DFT-HSE06 gives BaRuAs (P4/nmm) (+2% biaxial strain in the (001) plane) a density of states within about 0.2 eV of the Fermi energy of 0.522 states/eV per atom, an E_strain of 10.05 meV per atom and a mean biaxial stress (tension positive) of 2.707 GPa.
DFT-PBEsol predicts that Ba2TiTaO6 (P4/mmm) (on the lattice of Ba2AlTaO6) has a density of states within about 0.2 eV of the Fermi energy of 0.198 states/eV per atom.
optB86b-vdW gives MoZrN₂ (No. 38) a density of states within about 0.2 eV of the Fermi energy of 0.290 states/eV per atom.
r²SCAN-L gives Zr6N (P-31m) a density of states within about 0.2 eV of the Fermi energy of 0.854 states/eV per atom.
DFT-r2SCAN gives LaMg₃ (No. 139) a density of states within about 0.2 eV of the Fermi energy of 0.667 states/eV per atom.
DFT-HSE06 gives SnGa₂Sr₃Si (No. 44) a density of states within about 0.2 eV of the Fermi energy of 0.249 states/eV per atom.
DFT-HSE06 predicts that Nb₂CuSb₃ (No. 115) has a density of states within about 0.2 eV of the Fermi energy of 0.444 states/eV per atom.
SCAN predicts that Pd₃Si (No. 221) has a density of states within about 0.2 eV of the Fermi energy of 0.269 states/eV per atom and a ⟨vF⟩ of 2.444 10⁵ m/s.